Simulation summary

Task: estimate the r²SCAN+rVV10 result for the band of the Zr-O stretch of O bonded to two Zn and Zr (mixed with the symmetric Zn-O stretch of O bonded to two Zn and Zr; one mode per cell) at the reacting site after the step O-ZrCl3* + H2O → O-ZrCl2(OH)* + HCl (earlier: ZrCl4 binds at O-H and loses Cl as HCl) on amorphous InGaZnO4 with 6.9 OH per nm² (1.2 nm² cell) (remark: such values missed their lab check in r2SCAN+rVV10; one small patch, and a learned potential made the glass; other bonds also changed, which the equation doesn't show; the product may have lower forms).
Answer: harmonic normal-mode frequency 700 cm-1 and harmonic wavenumber ν̃ of the deuterated analogue (D instead of H) 700 cm-1

Task: estimate the rev-vdW-DF2 result for an ordered monolayer of the alkyne C14H26 (C-H* + R-C≡CH → C-CH=CHR*, R = dodecyl) on H-covered diamond(111) with one H per top C site (grafting density 3.65 molecules/nm², 1 per simulation cell) (remark: this kind of calculation missed its lab check; such changes were mostly too negative).
Answer: ΔΦ (vacuum level shift, no band bending) -0.48 eV

Task: estimate the r²SCAN+rVV10 result for cation-codoped polar orthorhombic HfO2 containing Y (6.25% of cation sites) and Ta (6.25% of cation sites) ((001) layer under equibiaxial strain of -2%, one Hf28Y2Ta2O64 special quasi-random cell, domain-wall-free switching with interchange of spacer and polar sublayers).
Answer: average volume per cation in the transition-state structure 32.40 Å³ and theoretical Eg (at the transition state) 4.32 eV

Task: estimate the DD-PBE0 on r²SCAN geometries result for amorphous SiOₓ (x = 1.75) containing one interstitial Mg atom (average of the lowest-energy sites of the cells) (remark: not checked against measurements; the glass is a bond-switching model).
Answer: (2+/0) transition level above the valence band 4.13 eV